Computed values

Ag1 Al8 Cu4 Ir3 in Cm, +0.5% biaxial strain in the (100) plane
functional: DFT (PBE)
longest Al bond length in the first coordination shell: 3.157 angstrom
out-of-plane strain normal to (100): -0.386 %

Al3 Ga3 N5 P1 in Cm, +3% biaxial strain in the (001) plane
functional: DFT (PBEsol)
longest Al bond length in the first coordination shell: 1.951 angstrom
out-of-plane strain normal to (001): -2.421 %

AlVAs2I2 in Amm2, -3% uniaxial strain along [100]
functional: PBE+D3(BJ)
longest Al bond length in the first coordination shell: 2.550 angstrom
⟨ε⊥⟩: 0.083 %

ordered In0.2Ga0.4Al0.4P in Imm2, -1.2% biaxial strain in the (010) plane
functional: DFT-LDA
longest Al bond length in the first coordination shell: 2.354 angstrom
out-of-plane strain normal to (010): 0.809 %